{"formula": "MgCaSb2", "sg": "I4/mmm", "xc": "SG4", "bulk modulus [GPa]": 42}
{"formula": "Al2Ga2InP5", "sg": "C2221", "xc": "SevenNet-l3i5 (machine-learned potential)", "bulk modulus [GPa]": 71}
{"formula": "MgPbSSe", "sg": "R-3m", "xc": "PET-MAD-S 1.6 (machine-learned potential)", "bulk modulus [GPa]": 60}
{"formula": "Cd2Ge2PAs3", "sg": "C2", "xc": "SevenNet-l3i5 (machine-learned potential)", "bulk modulus [GPa]": 55}